Calculated properties

| compound | space group | system | functional | result |
|---|---|---|---|---|
| D019 PtCo3 (10-10) surface | - | outermost layer Pt, subsurface Co | r²SCAN | moment within spheres of topmost atoms (Pt) 0.38 μB; moment within spheres of topmost atoms (Co) 2.12 μB |
| VSb2O5 | Pnma | (010) surface, ending in O over Sb | r2SCAN+U | moment within spheres of topmost atoms (V) 0.69 μB |
| Al4FeY2Ge2 (103) surface | I4/mmm | outermost layer Y, subsurface Al | r²SCAN | moment within spheres of topmost atoms (Fe) 1.71 μB |
| vanadium monosulfide (VS) | Cmcm | (021) surface plane, outermost layer a half-occupied layer of S, subsurface a half-occupied layer of V, a half-occupied layer of S and V | r²SCAN | moment within spheres of topmost atoms (V) 2.16 μB |
| PdUSb (0001) surface | P6_3/mmc | outermost layer a half-occupied layer of U, subsurface PdSb | r²SCAN | moment within spheres of topmost atoms (U) 2.81 μB |
| Fe2Sr3O5 (110) surface | Cmmm | outermost layer a half-occupied layer of Sr, subsurface O, Sr and O | r2SCAN+U | moment within spheres of topmost atoms (Fe) 3.17 μB |
| TiAgF6 (10-1) surface | P-1 | outermost layer a half-occupied layer of Ag, subsurface F | r²SCAN | moment within spheres of topmost atoms (Ag) 0.56 μB |
| Cu5Na2Si4O14 (010) surface | P-1 | outermost layer Cu, subsurface CuO | r²SCAN | moment within spheres of topmost atoms (Cu) 0.55 μB |
| charge-disproportionated calcium ferrate(IV) | - | (10-1) surface plane, outermost layer 2 O, subsurface O | r²SCAN | moment within spheres of topmost atoms (Fe) 2.81 μB |
| GaCo5Mn4 (101) surface | P4/mmm | outermost layer MnCo, subsurface MnCo and CoGa | r²SCAN | moment within spheres of topmost atoms (Mn) 3.84 μB; moment within spheres of topmost atoms (Co) 2.05 μB |
| Ti3As (100) surface | P4_2/n | outermost layer Ti, subsurface As and Ti | r²SCAN | moment within spheres of topmost atoms (Ti) 0.94 μB |
| L12 Co3Ti (111) surface | - | outermost layer Co3Ti, subsurface Co3Ti | r²SCAN | moment within spheres of topmost atoms (Ti) 0.84 μB; moment within spheres of topmost atoms (Co) 1.58 μB |